Simulation summary

Si dangling bond (backed by two Si and one O) with Al in place of the Si near the interface of HfO2/SiO2 on Si(001), 0.6 Å into the Si from interface 1, the upper (001) face of Si against SiO2 by HSE06 (remark: one site in one model; a hybrid's energy for a metal is a doubtful reference; not checked against measurements) → passivation reaction energy (negative if exothermic) exchanging atoms with fcc Al and Si (Fermi level at mid-gap of Si) -0.91 eV
a Si dangling bond (backed by two Ge and one Si) with Al in place of the Si near the interface of HfO2/SiO2 on Si0.75Ge0.25(001) strained to Si, 0.6 Å into the Si0.75Ge0.25 from interface 4, the lower (001) face of Si0.75Ge0.25 against SiO2 by r2SCAN (remark: one site in one model; not checked against measurements) → passivation reaction energy (negative if exothermic) exchanging atoms with fcc Al and Si (Fermi level at mid-gap of Si0.75Ge0.25) -0.10 eV